DFT results

bare Ru(0001) slab, C atom (in C4H11OSi; bonded to 3 H and Si) of reacted SiMe3(OEt) (split into C4H11OSi (on Ru) and CH3 (on Ru)), surface coverage 0.99 nm⁻² by r²SCAN ΔSCF on r²SCAN+rVV10 geometries (remark: not checked against measurements; other products may be lower) -> core-level C 1s binding-energy shift (relative to C bonded to 3 H and Si in gaseous SiMe3(OEt), after adding the adsorbate-free surface's work function) -1.34 eV, initial-state part of the C 1s shift (relative to C bonded to 3 H and Si in gaseous SiMe3(OEt), after adding the adsorbate-free surface's work function) 0.97 eV, final-state (screening) part of the C 1s shift (relative to C bonded to 3 H and Si in gaseous SiMe3(OEt), after adding the adsorbate-free surface's work function) -2.31 eV
NbCl5 adsorbate on the (101) surface of α-cristobalite SiO2 with a single silanol coverage of 4.9 per nm², molecular adsorption, coverage 0.61 nm⁻² by rev-vdW-DF2//r²SCAN+rVV10 (remark: the same calculation in r2SCAN+rVV10 missed its lab check) -> adsorption energy (negative if bound) -0.88 eV
hafnium zirconium oxide HfZrO4 in Pc, (Mg_Hf–N_O) defect complex, ordered phase of the alloy, minimum-energy defect configuration at each q by r2SCAN (remark: not checked against measurements) -> relaxation volume at charge +3, Fermi level at the top of the valence band 7.1 Å3, V_rel (q = +3, E_F = CBM) 13.3 Å3, formation energy shift per percent of tensile biaxial (001) strain, q = +3, at E_F = E_V -102 meV/%, dE^f/dε under [100] uniaxial tension, charge state +3, E_F = E_V -58 meV/%
gas-phase abstraction reaction of RuOF4 with SiCl3 to give RuOF3 and SiCl3F by CCSD(T)//ωB97X-D3(BJ) (remark: the same calculation in ωB97M-V missed its lab check on transition metals' reaction enthalpies) -> enthalpy of reaction at 298 K -360.3 kJ mol⁻¹
Σ7 (111) twist grain boundary in diamond-cubic Ge by HSE06 (remark: not checked against measurements; may depend on the cell's size) -> work of separation 1.93 J/m^2
aqueous reaction of water with Si(NHSiH3)2F-NHSiH3 (a model cluster for silicon nitride) that breaks the Si–N bond with the help of H2PO4⁻, 3 additional explicit water molecules, 1 M etchant, associative pathway, not the lowest path found by PBE0-D3(BJ)/SMD//B3LYP-D4 (remark: this method missed its lab check; ωB97M-V's Si-N barriers are far below those from measured etch rates) -> Gibbs free energy of activation ΔG‡ at 25 °C for the greatest climb from the reactants or any previously reached minimum 43.4 kJ mol⁻¹
wurtzite Al0.67Sc0.33N with substitutional Si (2.08% of cations) and substitutional C (2.08% of anions), fully relaxed, single Al31Sc16SiCN47 SQS by HSE06 -> low-frequency dielectric constant for E ⊥ c, clamped cell 9.33, ε_33^S (static) 13.23
am-InGaZnO4, Ga atom (bonded to 5 O; 3.43 Å from the defect) at an O vacancy (charge 0; the missing O was bonded to 1 In, 1 Ga and 1 Zn; nearest metals In at 1.6 Å, Ga at 1.6 Å, Zn at 2.7 Å, Zn at 3.1 Å and Ga at 3.4 Å) by r2SCAN (remark: not checked against measurements; a learned potential made the glass; with the core hole its sign may differ) -> initial-state Ga 1s core-level binding energy shift relative to the Ga average in the defect-free film -0.14 eV, initial-state Ga 1s core-level binding energy shift relative to the same atom in the defect-free structure -0.14 eV
a 5-atom Cu cluster on fluorinated α-Al2O3(0001), with 15.3 bridging F per nm², lowest form found, unreacted with the surface by r²SCAN+rVV10 (remark: this method missed its lab check) -> energy per atom to break the cluster up completely into isolated adatoms on the surface 1.83 eV, detachment energy of one atom to an isolated adatom 2.39 eV, formation energy per atom with respect to bulk metal 2.16 eV, cluster binding energy per atom with respect to atoms in vacuum (> 0 if bound) 1.97 eV, energy to split into supported clusters of 3 and 2 atoms 2.69 eV
beta-Si3N4 in P63/m, C on Si's site next to O on N's site, charge -2, spin 1/2, on the N site with 3 Si at a mean 1.74 Å, about C1 symmetry, nucleus: Si with 4 N at 1.72 to 1.77 Å, 3.04 Å from the atom with the most spin by PBEsol on HSE06 geometries (remark: the isotropic part lacks core polarization) -> isotropic HFCC of ²⁹Si -24.2 MHz, b(²⁹Si) (A∥ = a + 2b) -3.00 MHz
free-standing rs-MgO(110) (bulk space group Fm-3m, thickness of 9 cation layers), zero adsorbate coverage by LDA on r²SCAN+rVV10 geometries (remark: not checked against measurements) -> surface energy (mean of both faces) 2.55 J/m^2, energy relative to the bulk rock salt (Fm-3m) phase 438.4 meV per cation, magnitude of the vacuum-level step across the film 0.00 eV
O-covered Mo(110) (0.50 ML, threefold sites, 2×1), O atom (bonded to C, and to 2 Mo of the surface) of intact adsorbed CO2, surface coverage 0.89 nm⁻² by r²SCAN+rVV10 -> interatomic distance between bonded O and C atoms 1.35 Å, min. O-Mo bond length (to surface) 2.16 Å, longest O–Mo bond length to the surface 2.19 Å, height h above the top non-H atom of the adsorbate-free slab 0.6 Å
amorphous HfO2 with 6.7 OH groups/nm², P atom (bonded to 3 H, and to Hf of the surface) of intact adsorbed PH3, surface coverage 0.84 nm⁻² by r²SCAN ΔSCF on r²SCAN+rVV10 geometries (remark: not checked against measurements; one small patch, and a learned potential made the glass) -> ΔE_B(P 2p3/2) relative to P bound to 3 H in PH3(g) -1.04 eV, initial-state P 2p3/2 chemical shift referenced to P bonded to 3 H atoms in the free PH3 molecule 0.59 eV, P 2p3/2 final-state shift (screening part only) vs. P bonded to 3 H in PH3(g) -1.63 eV
H-covered Si(001)-2×1, strained by +3.0% in its plane, neutral In atom on Si's site, 2.51 nm² cell by rev-vdW-DF2//r²SCAN+rVV10 (remark: r2SCAN+rVV10 missed its lab check) -> segregation energy from the ninth to the sixth atomic layer, negative if favourable -0.02 eV, segregation energy from the ninth atomic layer to the top atomic layer, with that site's H gone to the gas as ½ H2 (negative if favourable) -0.55 eV
gas-phase dissociative ionization e⁻ + TaCl(OMe) → TaCl + OCH3⁺ (rearranged) + 2 e⁻ by ωB97M-V//ωB97X-D3(BJ) (remark: not checked against measurements; a ground state's spin is unsure; spin-contaminated) -> thermochemical threshold E_th(0 K) 12.53 eV
SiH2(NHtBu)2 adsorbed on Si(100)-(2×1), with one OH and one H on each dimer, and every OH on the same side of the row, molecular adsorption, coverage 0.42 nm⁻² by r²SCAN+rVV10 -> sum of the net atomic Bader charges over the adsorbate 0.11 e, VL shift upon adsorption -0.36 eV
Si0.5Ge0.5(100)-2×1 with one H saturating the dangling bond of each dimer atom, etch step (*Si)SiH3 + *Ge-H → *Si + *Ge + SiH4(g) (SiH4 leaving, with a neighbour's H; once the site has reacted with 2 H2), on the Si atom starting with three Si–H bonds (1.48, 1.48, 1.49 Å) and one Si–Si bond (2.35 Å), rupture of the 2.35 Å bond, 1.22 nm² per cell by HSE06-D3(BJ)//r²SCAN+rVV10 with a ωB97M-V cluster correction (remark: r2SCAN+rVV10 missed its lab check on barriers; may include the relief of strain in an etched pit; one random arrangement of the alloy) -> reverse barrier from the adsorbed products 0.31 eV
C solute at an interstitial site of the Σ27 (1 -4 1)/(-11 -4 5) asymmetric boundary in fcc Cu, 35.4°, MLIP stability rank 35/65 (rank 1 most stable), solute coverage 1.23 atoms/nm² by PBEsol + Landauer transport (remark: the same calculation in r2SCAN missed its lab check on pure metals' clean boundaries) -> excess specific resistance relative to the clean boundary 0.142 fΩ m², Sharvin-corrected specific resistance 0.309 fΩ m², ⟨R⟩, average electron reflection probability 26.0 %, Landauer–Büttiker conductance per unit area 0.8392 ×10¹⁵ S/m²
Al substituting for Cu at the coincidence interface of Al-terminated θ-CuAl2(001) with O-terminated α-quartz SiO2(0001), most favourable site, a single antisite atom per 1.08 nm², 3:5 in-plane cell ratio, misoriented by 15°, SiO2 strained 3.5%/-0.4% by r2SCAN (remark: an idealized interface, with no sites tried inside the SiO2; the partner has distorted) -> shortest Al-Cu interatomic distance around the antisite 2.52 Å, nearest-neighbour Al-Al distance of the antisite atom 2.62 Å, shortest Al-O interatomic distance around the antisite 3.28 Å, volume of the Voronoi cell centered on the antisite Al atom 17.8 Å3
amorphous In-Zn mixed oxide with a molar In-to-Zn ratio of 1:5, In atom (bonded to 6 O; 2.54 Å from the defect) at interstitial H (charge -1; as H on metal; nearest metals Zn at 1.7 Å, Zn at 1.9 Å, In at 2.5 Å, Zn at 2.6 Å and Zn at 2.7 Å) by r2SCAN (remark: such values missed their lab check, which had only other elements; a learned potential made the glass; usually not the lowest form at this charge) -> ¹¹⁵In quadrupolar coupling constant C_Q 118 MHz, EFG asymmetry parameter η 0.83
cubic GaAs, point defect P_Ga, charge +1, spin 1/2, about C3v symmetry, nucleus: As with 4 Ga at 2.45 Å, 7.99 Å from the atom with the most spin, mean of 6 alike by HSE06 (remark: rough, as it's sensitive to the k-mesh) -> eQV_zz/h at the ⁷⁵As nucleus 5.07 MHz, EFG asymmetry parameter η 0.68
rs-AlN with 25 cation% Ca and 25 cation% Zr, fully relaxed, single Al24Ca12Zr12N48 SQS by r2SCAN (remark: not checked against measurements) -> a-axis lattice parameter 4.490 Å
gaseous CoBr(CO)2⁻, doublet, anion of: bromodicarbonylcobalt by ωB97X-D3(BJ) -> ZPVE 0.432 eV, harmonic frequency of the softest vibrational mode 46 cm⁻¹, harmonic wavenumber of the highest-frequency mode 2045 cm⁻¹
adsorbate-free Ag(111) surface, ordered monolayer of the carboxylic acid C19H38O2 (R-COOH → RCOO* + ½ H2, R = octadecyl), 4.63 molecules/nm², 1 per cell by optB88-vdW on rev-vdW-DF2 geometries (remark: this kind of calculation missed its lab check; such changes were mostly too negative; noisy by about 0.05 eV) -> ΔΦ -0.45 eV